LaSb3O9 (No. 63) by r2SCAN+rVV10 -> net magnetization 0.00 Bohr magnetons per atom
Sr3AsP2 (No. 189) by HSE06 -> net magnetization 0.00 Bohr magnetons per atom
Mg5Ta3N8 (No. 12) by r2SCAN -> net magnetization 0.00 Bohr magnetons per atom
NaYMgWO6 (P21) by r2SCAN -> net magnetization 0.00 Bohr magnetons per atom
Bi3HfGe6O18 (No. 1) by r2SCAN (remark: the magnetic order is undecided) -> net magnetization 0.04 Bohr magnetons per atom
ThCoBC (No. 129) by r2SCAN -> net magnetization 0.00 Bohr magnetons per atom
GdRhIn2 (Cmcm) by r2SCAN -> net magnetization 1.86 Bohr magnetons per atom
ZrCoGa (No. 189) by r2SCAN+rVV10 (remark: the magnetic order is undecided) -> net magnetization 0.09 Bohr magnetons per atom
Ru63Cu (Fmm2) by PBEsol -> net magnetization 0.00 Bohr magnetons per atom
SnSi15F64 (P-43m) by rev-vdW-DF2 -> net magnetization 0.00 Bohr magnetons per atom
MnFe5Ge3 (No. 162) by r2SCAN (remark: the magnetic order is undecided) -> net magnetization 1.25 Bohr magnetons per atom
Ba2ScAsO6 (No. 225) by PBEsol -> net magnetization 0.00 Bohr magnetons per atom
PtS2 (No. 164) by HSE06+D3 -> net magnetization 0.00 Bohr magnetons per atom
Sr16Ge7WO32 (P1) by r2SCANh -> net magnetization 0.00 Bohr magnetons per atom
KAlF4 (No. 11) by r2SCAN+rVV10 -> net magnetization 0.00 Bohr magnetons per atom
scheelite-type NaTcO4 by r2SCAN+rVV10 -> net magnetization 0.00 Bohr magnetons per atom